First-principles data

rev-vdW-DF2//r2SCAN+rVV10 gives the etch step (*O)3Si(OH) + HF(g) → (*O)3SiF + H2O(g) (HF replacing OH) on amorphous SiO2 with a surface OH concentration of 4.1 × 10¹⁴ cm⁻² (at a site where one Si atom starts bonded to O at 1.60, O at 1.63, O at 1.64, O at 1.64 Å, 1.45 nm² cell) (remark: r2SCAN+rVV10 missed its lab check on barriers; one patch of a glass that a learned potential made; one site of one small amorphous model; the surface is metastable, as it has a lower form) an activation energy from the adsorbed state of 1.24 eV.
r2SCAN+rVV10//rev-vdW-DF2 gives atomic H on Ru (0001) pre-dosed with MeCp at 2.5 nm⁻² (1.59 nm² cell) (remark: the same calculation in rev-vdW-DF2 missed its lab check on clean surfaces; the clean surface's cell may differ in width) a weakening of adsorption relative to the clean surface (positive if weaker) of 0.03 eV.
optB88-vdW on rev-vdW-DF2 geometries predicts that an ordered monolayer of the carboxylic acid C12H24O3 (R-COOH → RCOO* + H*, R = 11-hydroxyundecyl, H* on a surface anion) on clean (10-10) facet of AlN (4.32 molecules per nm², 2 per cell) (remark: not checked against measurements) has a reaction energy per molecule relative to the uncoated surface and gas-phase molecules (negative = favorable) of -5.51 eV.
HSE06 (relaxed in HSE06) predicts that O_i defect in amorphous In-Zn oxide, cation ratio In:Zn = 5:1 (at a site where it rests at charge 0 as a peroxide ion, with O bonded to In at 2.19 Å, In at 2.20 Å, In at 2.64 Å, and O bonded to In at 2.13 Å, In at 2.29 Å) (remark: a learned potential made the glass; not checked against measurements, and a related check on crystals missed; one site in one model; a lower form of another sort isn't counted) has a (1-/2-) double acceptor level below the conduction band of 0.99 eV and a (1-/2-) double acceptor level above the valence band of 1.01 eV.
r2SCAN gives Rh migration by the vacancy mechanism in ZrC (space group Fm-3m) (on C's site, paired with a vacancy of C) a Rh magnetic moment in the lowest-energy configuration of 0 μB, a defect-induced volume change upon relaxation, lowest-energy state of 15.1 Å^3 and a d_min(Rh-Zr) in the lowest-energy configuration of 2.44 angstrom.
RPBE predicts that O diffusion along the Σ7 (321)[-111] symmetric tilt grain boundary in bcc Mo (remark: the same calculation in r2SCAN missed its lab check) has a diffusion activation energy along [-111], including any defect formation of 0.44 eV and a diffusion activation energy along [1-45], including any defect formation of 2.35 eV.
HSE06 + transition-state theory with a kT/h prefactor predicts that a regular Al-O bond near the interface of Al2O3 on GaN(0001) (1.1 Å into the amorphous Al2O3 from interface 2, the N face, (000-1), of GaN against Al2O3, total charge 0, reaction: Al-O + H2 → Al-H + H-O) (remark: one path at one site in one model; not checked against measurements) has a log10(k_f/s⁻¹) with zero-point energy correction at 125 °C of -8.4, a log10(k_f/s⁻¹) with zero-point energy correction at 400 °C of 0.5, a log10 k_r (s⁻¹, ZPE-corrected, T = 125 °C) of 8.8 and a log10 k_r (s⁻¹, ZPE-corrected, T = 400 °C) of 10.7.
r2SCAN+rVV10 gives a gain peak (mostly the symmetric C-H stretch of CH3 bonded to C) in the infrared difference spectrum (after less before, reacting groups only, field normal to the surface, 20 cm-1 line width) of the step EtSH → SEt* + H* (EtSH dissociates at a bond to H) on bare W(110) (1.1 nm² cell) (remark: not checked against measurements; the product may have lower forms) a ΔI_IR gained per cell (equal-height single line) of 4.2 km/mol.